First-principles data

Compound & Symmetry & System & Functional & Result \\
\hline
LaTiNi2Ge2 & P-3m1 & - & PET-OMat-S (machine-learned potential) & enthalpy of formation -0.74 eV per atom \\
Ge1 Mn4 Si3 Sr2 & Amm2 & - & HSEsol & net magnetization 1.39 μB per atom \\
B1 In2 La1 Ru2 & P4/mmm & - & DFT (r2SCAN) & volume 18.8 Å^3/atom \\
CaYLi2Sn2 & P-3m1 & - & SOGGA & enthalpy of formation -0.65 eV per atom \\
Mo1 Si1 Ta1 & P$\bar{6}$2m & - & DFT-LDA & calculated bandgap energy 0.00 eV \\
Ag5 Ga1 Mn2 & P2/m & - & PBEsol+DMFT & calculated bandgap energy 0.00 eV \\
C3 Ti2 V2 & R$\bar{3}$m & - & DFT (PBEsol) & lowest q = 0 optical phonon frequency ν$_{opt}$ (minus sign if imaginary) 115.7 cm-1 \\
Al1 Cr4 Cu1 Se8 & F$\bar{4}$3m & -1% axial strain in the [110] direction & DFT (PBEsol) & net magnetization 0.85 μB per atom \\